Simulation summary

Al8CO4N4 (No. 1), He_i | r2SCAN | binding energy for single-He insertion: -0.45 eV | volume change on inserting one He atom: 2.6 Å^3